Simulation summary

## W(110), with half a layer of O in threefold hollows (2×1), bis(cyclopentadienyl)ruthenium adsorbed, 1.13 nm² cell, gas at 10 Pa
transition-state theory on optB88-vdW//r2SCAN+rVV10 results
remark: not checked against measurements
log10(equilibrium coverage) of the molecularly adsorbed species at 250 °C, as a fraction of sites and with reactions neglected: -5.6

## amorphous HfO$_{2}$ surface with an OH density of 6.7 nm⁻², H2O adsorbed on a full inhibitor layer of ethanethiol (bound by EtSH + OH* → C2H5S* + H2O; 3.3 per nm²), surface cell area 1.19 nm², p = 10 Pa
transition-state theory on HSE06-D3(BJ)//r2SCAN+rVV10 results
remark: r2SCAN+rVV10 missed its lab check on layers' densities and losses; one patch of a glass that a learned potential made; the reference surface relaxed to a lower form
log10(equilibrium coverage) of the molecularly adsorbed species at 250 °C, as a fraction of sites and with reactions neglected: -6.5